{"compound": "Al5FeRu4", "space_group": "P4/mmm", "method": "PBEsol+DMFT", "maximum long-time d-shell magnetic moment in the paramagnetic phase [Bohr magnetons]": 1.499, "maximum short-time (τ = 0) d-shell moment [Bohr magnetons]": 2.122}
{"compound": "Ga4PAs2Sb", "space_group": "P3m1", "system": "tellurium substituting for antimony (Te(Sb)) (site 1 of 2), 1 in 6", "method": "MACE-MPA-0 (machine-learned potential)", "substitution energy [eV]": -0.33}
{"compound": "La2Sb", "space_group": "P4/nmm", "system": "(101)-oriented surface, 4.1 Å film", "method": "r²SCAN+SOC", "average DOS within approximately ±0.2 eV of the Fermi level [states/eV per atom]": 1.068}
{"compound": "MgSr4Ba5", "space_group": "P4/mmm", "method": "vdW-DF3-opt1", "average DOS within approximately ±0.2 eV of the Fermi level [states/eV per atom]": 1.509}
{"compound": "NiYSiN", "system": "slab model of the (100) surface, about 7 Å thick (on the ordered crystal's own axes), with Co for the outermost Ni", "method": "PBEsol", "mean nearest-neighbour (NN) spacing [Å]": 2.008, "vertical height h between the lowest and highest atoms [Å]": 5.800, "substituent–host NN distance in the slab [Å]": 2.218}
{"compound": "Al8Ni2PtIrRu4", "space_group": "Fmm2", "method": "LDA", "average DOS within approximately ±0.4 eV of the Fermi level [states/eV per atom]": 0.293}
{"compound": "Hf2TiSe2Te4", "space_group": "C2/m", "system": "sheet, 1 layer", "method": "vdW-DF3-opt2", "cleaving energy [J m-2]": 0.34}
{"compound": "BiKSTe", "space_group": "R3m", "system": "(11-20)-oriented surface, 4.3 Å film", "method": "HSE12", "E_vac − E_CBM [eV]": 2.18}
{"compound": "Cu2GeS2Se", "space_group": "Imm2", "system": "(010)-oriented surface, 22.4 Å film", "method": "LDA", "remark": "doubtful: it includes the strain energy of another functional's geometry", "surface energy [J m-2]": 0.64}
{"compound": "KRbSe5", "space_group": "Cm", "system": "(010)-oriented surface, 8.4 Å film", "method": "r2SCAN", "surface energy [J m-2]": 0.23}
{"compound": "AlGaIn2P4", "space_group": "Amm2", "system": "neutral indium-site vacancy (V(In)), 32-atom cell", "method": "r2SCAN", "mean radial shift ⟨Δr⟩ of the defect's first neighbours (negative if inward) [Å]": -0.177, "largest host-atom relaxation distance [Å]": 0.238}
{"compound": "W3TaN4", "space_group": "P-6m2", "system": "sulfur substituting for nitrogen (S(N)) (next to 3 Ta and 3 W), 1 in 16", "method": "r²SCAN+rVV10", "average DOS within approximately ±0.4 eV of the Fermi level [states/eV per atom]": 0.417}
{"compound": "Zn4Sn8Cd4O15N", "space_group": "Cm", "method": "B3LYP", "remark": "doubtful: the moment doesn't fit the electron count, so bands are partly filled on this k-mesh", "computed widest DOS gap near the Fermi level EF [eV]": 0.205, "computed energy gap between occupied and unoccupied states [eV]": 0.000, "max. atomic spin moment ms [Bohr magnetons]": 0.108}
{"compound": "NiVBaP2", "space_group": "I-4m2", "method": "PBEsol", "average volume per atom [Å³/atom]": 18.6}
{"compound": "Ir2O2F3", "space_group": "C2/c", "system": "(001) surface, 13.6 Å film", "method": "r2SCAN", "mean nearest-neighbour (NN) spacing [Å]": 1.964, "distance between the top and bottom atomic planes of the slab [Å]": 13.50, "minimum atomic pair distance r_min [Å]": 1.857}
{"compound": "AlYCO", "space_group": "R-3m", "method": "r2SCAN", "length of lattice vector a [Å]": 3.459, "c lattice constant [Å]": 30.95}